DFT results

Within PBEsol, polar orthorhombic (Pca21) ZrO2 with Lu on 12.5% of the cation sites and compensating vacancies on 3.12% of the O sites (stress-free, one quasi-random Zr28Lu4O62 cell) (remark: not checked against measurements) is found to have a lattice constant a of 5.243 angstrom, a cell length b of 5.086 angstrom and a lattice constant c of 5.111 angstrom.
the gas-phase ion-pair formation e⁻ + PH2(OMe) → PH2⁻ + OCH3⁺ (rearranged) + e⁻ was studied in CCSD(T)//ωB97X-D3(BJ) (remark: not checked against measurements), where its 0 K thermochemical limit for the reaction equals 9.30 eV.
tetragonal (P42/nmc) ZrO₂ co-doped with Al on 6.25% and Gd on 6.25% of the cation sites, with compensating vacancies on 3.12% of the O sites (fully relaxed, single Zr₂₈Al₂Gd₂O₆₂ SQS) was studied in HSE06 (remark: not checked against measurements), where its orientationally averaged ε∞ equals 4.58.
Within HSE06, a Si dangling bond (backed by two O and one Si) with added F near the interface of SiO2 on Si(111) (in the amorphous SiO₂, 1.4 Å away from interface 1) (remark: one site in one model; the site was built around H, so may be tight; a lower structure may be missing; not checked against measurements) is found to have a binding energy (positive = bound) relative to interstitial F located 7.5 Å into the Si, with the Fermi level at the Si valence band maximum of 2.85 eV, an Eb (relative to F_i at 7.5 Å depth in Si, EF = EV + Eg/2 of Si, positive if bound) of 3.97 eV and a binding energy Eb vs. F_i located 7.5 Å into the Si (EF at the Si CBM, positive = bound) of 4.02 eV.
The etch step (*N)2(*NH)Si(OH) + HCOOH(g) → (*N)(*NH)Si(OCHO)(OH) + *NH (HCOOH breaking the Si-N back bond (to *N)) on β-Si₃N₄(0001) with 6.0 × 10¹⁴ NH₂/cm² and 6.0 × 10¹⁴ NH/cm² (1.50 nm² supercell) was studied in transition-state theory on HSE06-D3(BJ)//r²SCAN+rVV10 with a CCSD(T) cluster correction (remark: r2SCAN+rVV10 missed its lab check on barriers; a higher saddle may lie on the way), where its log10 of the forward rate per vacant site (s⁻¹) from the gas at a reactant partial pressure of 1 Torr and 25 °C equals -21.9, its log10 of the forward rate per vacant site (s⁻¹) from the gas at a reactant partial pressure of 1 Torr and 250 °C equals -12.2, its log10 of the forward rate per vacant site (s⁻¹) from the gas at a reactant partial pressure of 1 Torr and 600 °C equals -6.8, its log10(k/s⁻¹) for barrier crossing from the adsorbed state at 25 °C equals -21.3, its log10(k/s⁻¹) for barrier crossing from the adsorbed state at 250 °C equals -6.9 and its log10(k/s⁻¹) for barrier crossing from the adsorbed state at 600 °C equals 0.8.
a wurtzite AlN(0001) film sandwiched between Si-terminated NiSi₂(001) electrodes under short-circuit conditions (ferroelectric thickness 8 cation layers, mismatch strain applied to fluorite-phase NiSi₂, abrupt junctions, one domain) was studied in RPBE on r²SCAN+rVV10 geometries (remark: the same calculation in HSE06 missed its lab check; an electrode reconstructed), where its conduction-band offset from the electrode Fermi level (P away from the interface) equals 1.25 eV, its n-type Schottky barrier with polarisation pointing towards the interface equals 1.96 eV, its hole Schottky barrier height with polarization pointing away from the interface equals 3.11 eV and its Φp (P pointing toward the interface) equals 2.40 eV.
the elementary step *SiH₄ + *F → *SiH₃ + *HF on the Si-terminated RhSi(011) surface (MnP structure, b < a < c) was studied in rev-vdW-DF2 (remark: not checked against measurements), where its reaction energy with each species adsorbed separately equals 0.57 eV.
An O atom (in C5H13AlO; bonded to C and Al, and to Si of the surface) of reacted AlMe2(OiPr) (inserted into a surface Si-O bond) on dried a-SiO₂ with strained, exposed Si atoms and 1.4 free OH groups per nm² (adsorption density 0.69 nm⁻²) was studied in HSE06 ΔSCF on r²SCAN+rVV10 geometries (remark: its lab check passed, but had no case like this; one small patch, and a learned potential made the glass; the surface is metastable, as it has a lower form; other products may be lower), where its O 1s binding energy (referenced to the vacuum level of the adsorbate-free surface, calibrated to one measured line) equals 539.22 eV and its O 1s BE shift from the substrate signal equals 1.06 eV.
Within PBE0-D3(BJ)/SMD//B3LYP-D4, the aqueous cleavage of the Si-O bond of Si(CH3)(OH)2-OSiH3 (a cluster model of a low-k organosilicate) by water (helped by F⁻) (3 extra explicit H2O, [etchant] = 1 M, associative pathway) (remark: this method missed its lab check) is found to have a reactant-complex free energy at 25 °C, referenced to the free reactants of 6.4 kJ mol⁻¹, a ΔG of TS1 for Si-O bond formation at 25 °C with respect to the separate reactants of 76.8 kJ mol⁻¹, a relative Gibbs energy of the intermediate adduct (25 °C, separated reactants taken as zero) of 72.2 kJ mol⁻¹, a Gibbs free energy of TS2 (Si–O bond cleavage with H transfer) relative to the separated reactants at 25 °C of 98.9 kJ mol⁻¹ and a Gibbs free energy change from the separated reactants to the product complex at 25 °C of 15.5 kJ mol⁻¹.
a single N-for-O substitution in an amorphous oxide with cation composition In:Ga:Zn = 4:1:1 (O site, d(In–O) = 2.07, 2.10, 2.23 Å in the defect-free cell, EF = E_CBM, chemical potentials from ½N₂ and ½O₂) was studied in HSE06 (remark: a learned potential made the glass; not checked against measurements, and a related check on crystals missed; a single hole may be bound too weakly; one site in one model), where its ΔEf (charge 0) equals 4.71 eV.
the gas-phase ion-pair formation e⁻ + BCl(OtBu) → BCl⁻ + OtBu⁺ (rearranged) + e⁻ was studied in CCSD(T)//ωB97X-D3(BJ) (remark: not checked against measurements), where its 0 K thermochemical limit for the reaction equals 10.18 eV.
LaNi₂Sn₂ [#139] (r2SCAN-optimized geometry) was studied in LAK, where its Sharvin conductance per unit area through the (001) plane equals 0.637 ×10¹⁵ S/m², its Sharvin conductance per unit area through the (100) plane equals 0.564 ×10¹⁵ S/m², its Sharvin conductance per unit area through the (110) plane equals 0.557 ×10¹⁵ S/m², its Sharvin conductance per unit area through the (101) plane equals 0.606 ×10¹⁵ S/m² and its Sharvin conductance per unit area through the (111) plane equals 0.579 ×10¹⁵ S/m².
Within r²SCAN ΔSCF, B on C's site in 4H-SiC [P63mc] (4H polytype, charge -1, on the C site with 4 Si at 1.89 Å, atom: B with 4 Si at 1.91 Å, part of the defect) (remark: such values missed their lab check, which had only other elements) is found to have a B 1s core-level binding energy shift relative to substitutional B on the Si site in charge state -1 of -3.98 eV, a B 1s BE shift due to initial-state effects, relative to the B-on-Si defect at q = -1 of -3.76 eV and a final-state component of the B 1s CLS (vs. B_Si with q = -1) of -0.22 eV.
gaseous HfCl2(OMe) (name: dichloro(methoxo)hafnium) was studied in binary-encounter-Bethe (BEB) theory on Hartree-Fock orbitals with an ωB97M-V threshold (remark: not checked against measurements; Hartree-Fock's electronic state may differ from DFT's), where its total electron-impact ionization cross section at the peak equals 14.3 Å² and its electron energy at the peak of the ionisation cross section equals 74 eV.
A top Al atom (originally bonded to 3 O) carrying 3 Cl and 1 PMe3 (the surface has 3 H on its O atoms) on unmodified α-Al₂O₃(0001) surface (surface unit cell of 1.37 nm²) was studied in r²SCAN+rVV10 (remark: a state may be metastable), where its Al Bader charge equals 2.45 e, its sum of the Bader charges of the ligands equals -2.42 e, its outward relaxation of the Al atom equals 2.08 angstrom, its shortest Al–surface bond length equals 1.78 angstrom and its number of remaining Al–surface bonds equals 1.
monoclinic (P21/c) ZrO₂ with Al on 3.12% and Ga on 3.12% of cation sites and compensating vacancies on 1.56% of O sites (fully relaxed, single Zr₃₀AlGaO₆₃ SQS) was studied in PBEsol, where its mean strain-clamped static permittivity, electronic plus ionic equals 20.1, its lowest eigenvalue of the clamped static dielectric tensor equals 16.9, its median principal value of the static relative permittivity tensor, constant strain equals 20.9 and its highest principal component of the static clamped-strain permittivity equals 22.7.
The 96 O atoms in InGaZnO₄ (amorphous, low density, 5.24 g/cm³) (no defects, quench #4) was studied in LAK on r²SCAN geometries (remark: such values missed their lab check; a learned potential made the glass), where its site-averaged absolute value of C_Q for ¹⁷O (all O sites) equals 3.92 MHz, its mean absolute ¹⁷O quadrupolar coupling constant C_Q over the 69 sites coordinated by 3 metal atoms equals 4.56 MHz and its mean absolute ¹⁷O quadrupolar coupling constant C_Q over the 27 sites coordinated by 4 metal atoms equals 2.27 MHz.
Within r²SCAN-D4//ωB97X-D3(BJ), Zn(C₂H₅)₂ + OH → Zn(CH₃CH)(C₂H₅) + H₂O (abstraction, gas phase) is found to have a reaction enthalpy ΔHr (298 K) of -102.0 kJ mol⁻¹.
Within r²SCAN+rVV10, initially bare monoclinic HfO2(-111), after adsorbing 3.1 HBr per nm² (1.31 nm² cell) (remark: a rebuilt layer, which a real surface needn't reach) is found to have a shift of the vacuum level from the unmodified surface, relative to the potential deep in the slab of 0.43 eV.
Within PBEsol, the band of the Al-O stretch of OH2 bonded to Al (mixed with the motion of the slab's own bonds; 2 modes per cell) on AlN(0001) with 0.75 ML OH and 0.25 ML H₂O on the top-layer Al atoms (1.0 nm² supercell) (remark: the slab has an unscreened polarization field) is found to have an intensity-weighted average harmonic wavenumber of 609 cm⁻¹.
A Zn atom (with a share of the trapped electrons; neighbours O at 1.96 and 1.97 Å; nearest metal Zn at 2.42 Å; 1.66 Å from the defect) at an O vacancy holding one H (charge -1; as H on metal; the missing O was bonded to 4 Zn; nearest metals Zn at 1.5 Å, Zn at 1.7 Å, In at 2.1 Å, Zn at 2.7 Å and Zn at 3.3 Å) in amorphous In-Ga-Zn oxide (In:Ga:Zn = 1:1:4) was studied in LAK on r²SCAN geometries (remark: such values missed their lab check; a learned potential made the glass; it may ionize in a larger cell; metals trap two of the electrons, and in HSE06 such forms are almost never as stable as charge +1), where its ⁶⁷Zn NMR quadrupolar coupling parameter C_Q equals 38.8 MHz and its EFG tensor asymmetry equals 0.33.
Within RPBE//rev-vdW-DF2, the splitting of surface-bound Al(CH₃CH(CH₂)CH₃)I into adsorbed Al(CH₃CH(CH₂)CH₃) and one iodine adatom on an Al₃Ti(110) slab terminated by aluminum (remark: this method puts whole depositions too far uphill) is found to have a reaction energy with each species adsorbed separately of 0.04 eV.
the electron-impact fragmentation of HfCl₄(NH₃) gas into the anion HfCl₄⁻ and the cation NH₃⁺ was studied in r²SCAN-D4//ωB97X-D3(BJ) (remark: not checked against measurements), where its 0 K thermochemical limit for the reaction equals 9.75 eV.
dissociation of adsorbed cyclo[CCHCH(O)CHCHCH] into cyclo[CCCH(O)CHCHCH]* and H* on Ru(10-15) was studied in optB88-vdW//rev-vdW-DF2 (remark: not checked against measurements), where its reaction energy with each species adsorbed separately equals -0.37 eV.